Computed values

| crystal | system | theory | remark | surface energy (mean of both faces, relative to the equally strained crystal) [J/m2] | energy relative to the bulk monoclinic (P21/c) phase without strain [meV per cation] | magnitude of the difference between its faces' vacuum levels [eV] |
|---|---|---|---|---|---|---|
| isolated slab with 5 metal-atom layers built from bulk non-polar Pbcn Hf$_{0.5}$Zr$_{0.5}$O$_2$ in the (111) orientation | uncapped, strained +1.5% along both in-plane axes, Hf and Zr each occupying every other cation plane, face indexed on a 4.9 × 5.7 × 5.2 Å lattice | PBEsol on r2SCAN+rVV10 geometries | not checked against measurements; it may have no barrier to the lower form; only metastable | 1.29 | 564.4 | 0.10 |